[PBEsol] HfTiZr₂O₈ [C222] (remark: doubtful: the cell and its end members may not have kept one structure): energy of mixing from HfZrO4 and TiZrO4 in the I-4m2 structure = 3.390 meV/atom